## Sr9In3O2 [P-3m1]
r2SCAN results
maximum local magnetic moment: 0.18 μ_B
magnetization: 0.00 T
absolute DOS spin polarization at EF: 0.00 %
min(E_non-FM) − EFM: -7 meV per magnetic atom

## LaCoSi [P4/nmm]
r2SCAN results
maximum local magnetic moment: 0.84 μ_B
magnetization: 0.00 T
absolute DOS spin polarization at EF: 0.00 %
min(E_non-FM) − EFM: -4 meV per magnetic atom

## Ti14Sn2O3 [C2/m]
r2SCAN results
maximum local magnetic moment: 0.34 μ_B
magnetization: 0.00 T
absolute DOS spin polarization at EF: 0.00 %
min(E_non-FM) − EFM: -6 meV per magnetic atom

## Mn3Fe3Co2Ni4 [P4/mmm]
r2SCAN results
maximum local magnetic moment: 3.76 μ_B
magnetization: 2.25 T
absolute DOS spin polarization at EF: 43 %
min(E_non-FM) − EFM: 26 meV per magnetic atom